{"formula": "ordered Na₀.₅Li₀.₅LuN₄O₁₂", "sg": "P1, triclinic", "case": "(1̄11) facet", "xc": "r2SCAN meta-GGA", "surface energy per unit area [J/m2]": 0.21}
{"formula": "FeHf₂ZrN₅ (iron hafnium zirconium nitride)", "sg": "P1, triclinic", "xc": "r2SCAN meta-GGA", "maximum local magnetic moment [Bohr magnetons]": 3.29, "net magnetization [T]": 0.00, "energy by which FM order is favored over the best competing order [meV per magnetic atom]": -399}
{"formula": "Mn-Pt-Al compound Mn₄Pt₃Al₄", "sg": "P4/mmm, tetragonal", "xc": "r2SCAN meta-GGA", "net spin moment [Bohr magnetons per atom]": 0.00}
{"formula": "Cu2Sc3S3", "sg": "I4/mmm", "xc": "r2SCAN meta-GGA", "formation energy [eV per atom]": -1.35}